Computed values

amorphous indium tin oxide (In:Sn = 9:1 in atomic ratio) with interstitial hydrogen, EF = E_CBM, μ = ½E(H2) by DD-PBE0 (remark: a learned potential made the glass; not checked against measurements) → σ(E_f) at the most stable site across samples, q = +1 0.19 eV, standard deviation σ over samples of the formation energy E_f(q = -1) at each sample's most stable site, with q = -1 limited to hydride geometries 0.18 eV
the reaction Al(CH3)Cl2* → AlCl2* + CH3* on Al-terminated D023-ZrAl3(110) by optB88-vdW//rev-vdW-DF2 (remark: this method puts whole depositions too far uphill) → surface reaction energy ΔE, each adsorbate in its own cell 0.34 eV
amorphous In-Zn oxide (In:Zn = 2:1), Zn atom (bonded to 5 O at 1.90 to 2.21 Å), defect-free, quenched sample 6 by DFT-r2SCAN (remark: such values missed their lab check; a learned potential made the glass) → C_Q(⁶⁷Zn) 13.4 MHz, electric-field-gradient (EFG) asymmetry η 0.45
HfSi2 in Cmcm, free-standing 1.89 nm thick (110) film, 32 atomic layers, both faces Si-terminated and cut 0.38 Å above the next Si layer by PBEsol on rescaled r²SCAN geometries (remark: not checked against measurements) → energy ΔE above the bulk crystal at T = 0 K with diamond-phase Si as the reservoir for atoms in excess of stoichiometry 0.182 eV atom⁻¹, excess energy per unit nominal surface area at 0 K with diamond-structure silicon as the reference for surplus atoms 1.72 J/m²
amorphous Ga-Zn-O with Ga:Zn = 1:1, Zn atom (neighbours O at 1.90, 1.99, 2.01 and 2.07 Å; nearest metal Zn at 2.81 Å; 4.48 Å from the defect) at an O vacancy holding one H (charge 0; as H on metal; the missing O was bonded to 2 Ga and 1 Zn; nearest metals Ga at 1.8 Å, Ga at 1.8 Å, Ga at 3.5 Å, Zn at 3.6 Å and Zn at 3.6 Å) by LAK on r²SCAN geometries (remark: not checked against measurements; a learned potential made the glass; the isotropic part lacks core polarization; this form is never the stable one in HSE06) → A_iso(⁶⁷Zn) 13.1 MHz, ⁶⁷Zn hyperfine tensor eigenvalue closest to zero 12.3 MHz, ⁶⁷Zn hyperfine principal value (intermediate in magnitude) 12.7 MHz, principal value of A(⁶⁷Zn) with the largest magnitude 14.3 MHz
amorphous In-Ga-Zn oxide (In:Ga:Zn = 2:1:2), O atom (neighbours Zn at 1.95 Å (which has 4 O), Zn at 2.00 Å (4 O), Zn at 2.05 Å (5 O), In at 2.34 Å (5 O); 2.66 Å from the defect) at an O vacancy holding one H (charge -1; as H on metal; the missing O was bonded to 1 In, 1 Ga and 1 Zn; nearest metals Ga at 1.8 Å, Zn at 1.9 Å, Zn at 2.5 Å, In at 2.7 Å and Ga at 3.6 Å) by DFT-r2SCAN (remark: such values missed their lab check; a learned potential made the glass; it may ionize in a larger cell; metals trap two of the electrons, and in HSE06 such forms are almost never as stable as charge +1) → oxygen-17 quadrupolar coupling C_Q -3.02 MHz, electric-field-gradient (EFG) asymmetry η 0.62
amorphous In-Zn oxide (In:Zn = 5:1), O atom (bonded to 3 In; 2.70 Å from the defect) at interstitial H (charge +1; as a hydroxyl; nearest metals In at 2.6 Å, In at 2.8 Å, In at 2.9 Å, In at 2.9 Å and In at 3.1 Å) by DFT-r2SCAN (remark: not checked against measurements; a learned potential made the glass; without the cell's charged background, about 0.2 eV higher per unit of positive charge; with the core hole its sign may differ) → initial-state oxygen 1s core-electron binding energy minus its mean value in the film without defects 0.33 eV, initial-state ΔBE(O 1s) vs. the same atom without the defect 0.15 eV
zinc-blende SiGe in F-43m, C on Si's site next to interstitial H, an ordered alloy, net spin 0 μB at charge +1 and 1 μB at charge 0 by DFT-r2SCAN (remark: the same atoms are lower as another defect; one charge would lose its carrier to a band; such energies were too low in their lab check) → vertical photoluminescence energy for electron capture at charge +1 0.74 eV